First-principles data

Q: What does MACE-MPA-0 (machine-learned potential) give for BaBi2HfO6 (space group R3, no. 146)?
A: The lowest optical phonon at the zone centre (negative if imaginary) is 72.11 cm⁻¹.

Task: estimate the MACE-MPA-0 (machine-learned potential) result for HfTaCoSi2 (space group I-4m2, no. 119).
Answer: lowest optical phonon at the zone centre (negative if imaginary) -111.8 cm⁻¹

Task: estimate the DFT-PBEsol result for La3Ru2Zn4 (space group C2/m, no. 12).
Answer: lowest optical phonon at the zone centre (negative if imaginary) 26.37 cm⁻¹

Q: What does MACE-MPA-0 (machine-learned potential) give for Sr2Ti3O8 (space group C2/m, no. 12)?
A: The lowest optical phonon at the zone centre (negative if imaginary) is -82.02 cm⁻¹.

Q: What does MACE-MPA-0 (machine-learned potential) give for BaCuSbTe3 (space group P21/m, no. 11)?
A: The lowest optical phonon at the zone centre (negative if imaginary) is 28.98 cm⁻¹.

Q: What does SevenNet-0 (machine-learned potential) give for MgBeMn4Se6 (space group P3m1)?
A: The lowest optical phonon at the zone centre (negative if imaginary) is 26.86 cm⁻¹.

Q: What does DFT (r2SCAN) give for V2Fe2PtNi3 (space group I4mm, no. 107)?
A: The lowest optical phonon at the zone centre (negative if imaginary) is 115.3 cm⁻¹.

Task: estimate the PET-OMAD-S (machine-learned potential) result for Mg6Pd8PbAs (space group P2/m, no. 10).
Answer: lowest optical phonon at the zone centre (negative if imaginary) 53.08 cm⁻¹

Task: estimate the PET-OMAD-S (machine-learned potential) result for BAl2N2As (space group P3m1, no. 156).
Answer: lowest optical phonon at the zone centre (negative if imaginary) 66.83 cm⁻¹

Task: estimate the PET-OMAD-S (machine-learned potential) result for In3B2N5 (space group C2/m).
Answer: lowest optical phonon at the zone centre (negative if imaginary) -476.4 cm⁻¹

Task: estimate the r2SCAN+D3(BJ) result for CH3SiNO (space group Pnma, no. 62) (at 2 GPa).
Answer: lowest optical phonon at the zone centre (negative if imaginary) 72.02 cm⁻¹

Task: estimate the EAM (force field) result for Fe3CoPd4 (space group P4/mmm, no. 123).
Answer: lowest optical phonon at the zone centre (negative if imaginary) 63.15 cm⁻¹

Q: What does optB88-vdW give for α-Hf?
A: The lowest optical phonon at the zone centre (negative if imaginary) is 69.56 cm⁻¹.

Q: What does MACE-MPA-0 (machine-learned potential) give for SnGaBO4 (space group Pnma, no. 62)?
A: The lowest optical phonon at the zone centre (negative if imaginary) is 70.91 cm⁻¹.

Q: What does DFT-PBEsol give for CdGeCl6 (space group R-3)?
A: The lowest optical phonon at the zone centre (negative if imaginary) is 64.16 cm⁻¹.

Task: estimate the DFT-PBEsol result for Ba4Au2AsP (space group P2/m, no. 10).
Answer: lowest optical phonon at the zone centre (negative if imaginary) 22.83 cm⁻¹

Q: What does PET-OMat-S (machine-learned potential) give for Ti3Pt (space group Cmcm, no. 63)?
A: The lowest optical phonon at the zone centre (negative if imaginary) is 35.28 cm⁻¹.

Q: What does HSE06+D3 give for Ga2TeSe (space group P-6m2, no. 187)?
A: The lowest optical phonon at the zone centre (negative if imaginary) is 15.57 cm⁻¹.

Task: estimate the DFT-PBEsol result for LiTaTe2 (space group P63/mmc, no. 194).
Answer: lowest optical phonon at the zone centre (negative if imaginary) 31.62 cm⁻¹

Task: estimate the r2SCAN+D3(BJ) result for AuHSe (space group P-1, no. 2).
Answer: lowest optical phonon at the zone centre (negative if imaginary) 85.75 cm⁻¹

Q: What does DFT-PBEsol give for GeSiO3 (space group P2/c) (on the lattice of SnSiO3)?
A: The lowest optical phonon at the zone centre (negative if imaginary) is 38.02 cm⁻¹, the mean electronic relative permittivity is 3.384 and the long-wavelength refractive index (mean over directions) is 1.839.

Q: What does SevenNet-0+D3(BJ) (machine-learned potential) give for MgHg4S5 (space group P3m1, no. 156) (P3m1 order with 20% unlike pairs)?
A: The lowest optical phonon at the zone centre (negative if imaginary) is 10.77 cm⁻¹.

Task: estimate the PET-OMAD-S (machine-learned potential) result for YRh2Zn3 (space group P6/mmm, no. 191).
Answer: lowest optical phonon at the zone centre (negative if imaginary) 82.14 cm⁻¹

Task: estimate the MEAM (force field) result for Co4Fe3Ni (space group P-4m2, no. 115).
Answer: lowest optical phonon at the zone centre (negative if imaginary) 142.8 cm⁻¹

Task: estimate the hybrid DFT (HSE06) result for Ba2TlVO6 (space group R-3, no. 148) (remark: doubtful).
Answer: lowest optical phonon at the zone centre (negative if imaginary) 50.13 cm⁻¹

Q: What does MACE-MPA-0 (machine-learned potential) give for Fe2CoPd (space group P-6m2, no. 187)?
A: The lowest optical phonon at the zone centre (negative if imaginary) is 67.79 cm⁻¹.

Q: What does rVV10 give for C12H4I4Te2S4 (space group P-1)?
A: The lowest optical phonon at the zone centre (negative if imaginary) is 22.26 cm⁻¹.

Q: What does DFT-PBEsol give for Cu5Zn2Al (space group I4/mmm, no. 139)?
A: The lowest optical phonon at the zone centre (negative if imaginary) is 130.7 cm⁻¹.

Task: estimate the DFT-PBEsol result for tetragonal PtS (-1.5% biaxial strain in the (001) plane).
Answer: lowest optical phonon at the zone centre (negative if imaginary) 107.4 cm⁻¹

Task: estimate the PBEsol+U result for Pb2NiF6 (space group P-3m1, no. 164).
Answer: lowest optical phonon at the zone centre (negative if imaginary) -146.2 cm⁻¹

Task: estimate the PET-OMat-S (machine-learned potential) result for ZnYGaSe2Te2 (space group C2).
Answer: lowest optical phonon at the zone centre (negative if imaginary) 34.51 cm⁻¹

Q: What does PET-OMat-S (machine-learned potential) give for Ag2CdSnTe4 (space group I-42m, no. 121)?
A: The lowest optical phonon at the zone centre (negative if imaginary) is 27.95 cm⁻¹.